Calculated properties

According to rev-vdW-DF2//r²SCAN+rVV10, the reaction O-[C3H9Si]* + RuCp2 → O-Ru(C5H5)* + [C3H9Si]C5H5 (RuCp2 = bis(cyclopentadienyl)ruthenium) at a full inhibitor layer of (dimethylamino)trimethylsilane (bound by SiMe3(NMe2) + H* → SiC3H9* + C2H7N; 2.8 per nm²), less one molecule per cell, on a-SiO2 with a surface OH coverage of 4.1 per nm² (1.45 nm² cell) (remark: not checked against measurements; one patch of a glass that a learned potential made; the slab has a lower form) has a reaction energy (from the separated reactants to the adsorbed products) of 2.18 eV and a reaction energy (from the separated reactants to the separated products) of 3.16 eV.

According to HSE06 on r²SCAN geometries, a Zn atom (bonded to 4 O at 1.93 to 2.04 Å) in amorphous InGaZnO4 (cooled at 270 K/ps) (defect-free, quenched sample 1) (remark: such values missed their lab check; a learned potential made the glass) has a quadrupole coupling C_Q of ⁶⁷Zn of -24.3 MHz.